Simulation summary

| compound | space group | functional | mass density [g/cm^3] | mean nearest-neighbour distance [Å] | a [Å] | average distance from the Ta site to its 16 nearest neighbors [Å] |
|---|---|---|---|---|---|---|
| GaNi₄Ta | F4̄3m | r²SCAN | 11.11 | 2.475 | 6.622 | 2.776 |